[harmonic transition-state theory on RPBE//rev-vdW-DF2] the reaction SiHOCH(CH3)2* → SiOCH(CH3)2* + H* on Si/Ti-terminated C54-TiSi2(131) (axes a < b < c): log10 of the forward rate constant in s⁻¹ at 200 °C = 7.2, log10 of the forward rate constant in s⁻¹ at 300 °C = 8.2, log10 of the forward rate constant in s⁻¹ at 400 °C = 9.0, log10 k_b (s⁻¹ per site, unit coverages) at 300 °C = 8.7
[harmonic transition-state theory on RPBE//rev-vdW-DF2] reaction AlH2(N(CH3)3)* → AlH2* + N(CH3)3* on Al-terminated D023-ZrAl3(110): log10 of the forward rate constant in s⁻¹ at 200 °C = 7.9, log10 of the forward rate constant in s⁻¹ at 300 °C = 8.9, log10 of the forward rate constant in s⁻¹ at 400 °C = 9.6, log10 k_b (s⁻¹ per site, unit coverages) at 300 °C = 8.8
[harmonic transition-state theory on r2SCAN+rVV10//rev-vdW-DF2] reaction acac* → CH3CCHC(CH3)O* + O* on Al/Cu-terminated θ-CuAl2(101), acac: acetylacetonate (remark: the same calculation in rev-vdW-DF2 missed its lab check on barriers): log10 of the forward rate constant in s⁻¹ at 200 °C = 7.2, log10 of the forward rate constant in s⁻¹ at 300 °C = 7.9, log10 of the forward rate constant in s⁻¹ at 400 °C = 8.4
[harmonic transition-state theory on rev-vdW-DF2] ligand loss on Rh(100) (Rh(acac)3* → Rh(acac)2* + acac*), acac: acetylacetonate (remark: this method missed its lab check on barriers; DFT didn't follow the whole path): log10 of the forward rate constant in s⁻¹ at 200 °C = 6.5, log10 of the forward rate constant in s⁻¹ at 300 °C = 7.6, log10 of the forward rate constant in s⁻¹ at 400 °C = 8.4, log10 k_b (s⁻¹ per site, unit coverages) at 300 °C = -7.9, log₁₀ of the surface reaction probability per collision from the gas phase at 300 °C = 0.0